{"compound": "cubic Si3N4", "method": "PBE+D3(BJ)", "remark": "doubtful: it includes the strain energy of another functional's geometry", "energy relative to the I-43d structure [meV/atom]": 5.29}